formula  symmetry  case  theory  remark  ⁹¹Zr dipolar hyperfine term T (A∥ = a<sub>iso</sub> + 2T) [MHz]
monoclinic ZrO<sub>2</sub>  P2<sub>1</sub>/c  vanadium-for-zirconium substitution, charge 0, spin 1/2, about C1 symmetry, nucleus: Zr with 7 O at 2.04 to 2.29 Å, 3.15 Å from the atom with the most spin  PBEsol on HSE06 geometries  hardly checked against measurements for such a metal; the isotropic part lacks core polarization  -1.20
HfZrO4  Pc  Ga on Hf's site next to W on Hf's site, polar orthorhombic phase, Hf and Zr in alternate (001) planes, charge -1, spin 1, about C1 symmetry, nucleus: Zr with 7 O at 2.02 to 2.31 Å, 3.41 Å from the atom with the most spin  PBEsol on HSE06 geometries  hardly checked against measurements for such a metal; the isotropic part lacks core polarization  0.21
monoclinic HfO<sub>2</sub>  -  lanthanum–zirconium defect pair (La<sub>Hf</sub>–Zr<sub>Hf</sub>), charge 0, spin 1/2, about C1 symmetry, nucleus: Zr with 7 O at 1.97 to 2.27 Å, part of the defect, 3.89 Å from the atom with the most spin  PBEsol on HSE06 geometries  the isotropic part lacks core polarization  -0.07